At the RPBE+D3 level, Al2TeSe (space group R3m) shows a calculated smallest valence-to-conduction band gap at the same k-point of 1.288 eV.

Measurements on unstrained CuBr (γ, F-43m) find a band gap of 2.91 eV (298 K, direct). According to PBE+D4, CuBr-IV ((001)-plane biaxial strain: +1.5%) (remark: doubtful: the cell may not be fully relaxed) has a calculated smallest valence-to-conduction band gap at the same k-point of 0.888 eV.

At the HSE06@PBE level, Sr3Zr2PbO9 (space group P4/mmm) shows a calculated smallest valence-to-conduction band gap at the same k-point of 3.119 eV.

According to PBEsol, Sr2AlTaO6 (space group C2/m) (uniaxial strain ε = +3% along [010]) has a calculated smallest valence-to-conduction band gap at the same k-point of 3.459 eV.

At the HSE06@PBE level, Ba3Mg2ZnB3O9F3 (space group R3) shows a calculated smallest valence-to-conduction band gap at the same k-point of 5.811 eV.

As measured, unstrained SiC (cubic, F-43m) has a smallest direct gap of 6.0 eV (300 K). At the r2SCAN+D3(BJ) level, 8H-SiC (space group P63mc) (-4.5% uniaxial strain along [0001]) shows a calculated smallest valence-to-conduction band gap at the same k-point of 3.228 eV.

Experimentally, NaI (Fm-3m) has a band gap of 5.86 eV. According to WC, NaI (space group Fm-3m) has a calculated smallest valence-to-conduction band gap at the same k-point of 3.545 eV.

At the rSCAN level, W3MoS6Se2 (space group P3m1) (+3% strain along [11-20], no Poisson relaxation) shows a calculated smallest valence-to-conduction band gap at the same k-point of 1.030 eV.

At the HSEsol level, cubic GeTe (space group Fm-3m) shows a calculated smallest valence-to-conduction band gap at the same k-point of 0.367 eV.

At the PBEsol level, cubic perovskite KNbO3 ((001)-plane biaxial strain: +0.75%) shows a calculated smallest valence-to-conduction band gap at the same k-point of 2.136 eV.

According to PBEsol, MgTlH3 (space group Pm-3m) ((110)-plane biaxial strain: +2%) has a calculated smallest valence-to-conduction band gap at the same k-point of 2.779 eV.

At the r²SCAN level, spinel Sn2SiN4 shows a calculated smallest valence-to-conduction band gap at the same k-point of 2.040 eV.

At the TASK level, SrZnSn2O6 (space group R3) (cell parameters taken from ZnCdSn2O6) shows a calculated smallest valence-to-conduction band gap at the same k-point of 3.466 eV.

At the HSE06@PBE level, an atomically thin sheet of CaAl2S4 shows a calculated smallest valence-to-conduction band gap at the same k-point of 2.861 eV.

According to HSE06@PBE, WMo3S4Se4 (space group P3m1) has a calculated smallest valence-to-conduction band gap at the same k-point of 1.183 eV.

According to HSE06@PBE, NaZnCO3F (space group P-6m2) has a calculated smallest valence-to-conduction band gap at the same k-point of 3.902 eV.